Computed values

crystal; theory; remark; result
the reaction RuH(PF3)2* → RuH(PF3)* + PF3* on Ru(0001); harmonic transition-state theory on r2SCAN+rVV10//rev-vdW-DF2; "the same calculation in rev-vdW-DF2 missed its lab check on barriers; a bond is so stretched that an adsorbate may be little more than its pieces; a ligand is bound by another atom than usual"; "lg(k_fwd/s⁻¹) at 200 °C 12.6; lg(k_fwd/s⁻¹) at 300 °C 12.6; lg(k_fwd/s⁻¹) at 400 °C 12.7; log₁₀(k_−1/s⁻¹), reverse step, per site with θ = 1 for each reacting adsorbate, T = 300 °C 8.2"
the reaction MoO(OH)* + H* → MoO* + H2O* on Mo(110); harmonic transition-state theory on RPBE//rev-vdW-DF2; "the saddle is only one stage's, and another may be higher; DFT didn't follow the whole path"; "200 °C forward rate constant per site at unit coverages, log10(k/s⁻¹) -6.2; 300 °C forward rate constant per site at unit coverages, log10(k/s⁻¹) -2.7; 400 °C forward rate constant per site at unit coverages, log10(k/s⁻¹) -0.2; log₁₀(k_−1/s⁻¹), reverse step, per site with θ = 1 for each reacting adsorbate, T = 300 °C 9.4"